First-principles data

LDA on r²SCAN+rVV10 geometries predicts that a freestanding anatase-phase (I41/amd) TiO2 nanosheet with (100) faces and 8 cation layers (2×1 cell, with 4 × (O replaced by 2 F) on each face per 72 Å² cell) (remark: not checked against measurements; these methods wrongly put other TiO2 phases below rutile) has an energy relative to the bulk rutile (P42/mnm) phase and free HF and H2O at 0 K of -188.4 meV per cation and a bulk energy of the corresponding polymorph with respect to rutile (P42/mnm) of -35.8 meV per cation.